Calculated properties

An ultrathin sheet of B3PN2 was studied in DFT (PBEsol), where its computed band gap equals 2.0 eV. Within DFT (PBE), a Hg2ZnTe3(100) slab (Imm2, no. 44) (9.1 Å slab) is found to have an ionization potential of 5.1 eV. Within rev-vdW-DF2, an ultrathin sheet of Sn3SSe5 (P31m, no. 157) (2-layer stack) (remark: doubtful) is found to have an ionization potential of 6.3 eV. An ultrathin sheet of AlSe (C2/m, no. 12) (4-layer stack) was studied in r2SCAN+D4, where its hole mass (harmonic mean over directions) equals 0.812 m_e. a HfTiN(100) slab (Pmn2_1, no. 31) (4.7 Å slab) was studied in AM05, where its work function equals 2.9 eV. Within revTPSS, vacancy-ordered double perovskite Cs2TiCl6 (remark: doubtful: it includes the strain energy of another functional's geometry) is found to have an energy of formation of -1.9 eV per atom. In the lab, it shows a formation enthalpy of -1797 kJ/mol, or -2.069 eV/atom. Within HSE06@PBE, a zinc-blende CdSe(110) slab (4.3 Å slab) is found to have an ionization potential of 6.3 eV. Measurements on CdSe (phase not stated) find an ionisation energy of 6.62 eV (single crystal, (110) face, 1x1 surface). Within DFT (PBEsol), ScNbAl2Sb2 (F222) is found to have a density of states within about 0.4 eV of the Fermi level of 0.481 states/eV per atom. Within DFT (PBE), CuS2 (Pa-3) is found to have an energy of formation of -0.1 eV per atom. A neutral Al vacancy defect (site 1 of 2) in ordered AlTa0.5Nb0.5O4 (Cm, no. 8) (36-atom supercell) was studied in DFT (PBEsol) (remark: doubtful), where its net spin moment of the cell equals 3 μB. Within MACE-MPA-0 (machine-learned potential), a half-Heusler LuNiSb(110) slab (F-43m, no. 216) (4.4 Å slab) is found to have a surface energy of 1.1 J/m². ordered Al0.2In0.6Ga0.2P0.6As0.4 (Pm, no. 6) was studied in DFT (LDA) (remark: doubtful: it includes the strain energy of another functional's geometry), where its energy of mixing from In4GaP3As2 and Al4GaP3As2 in the R3m structure equals 5.836 meV/atom.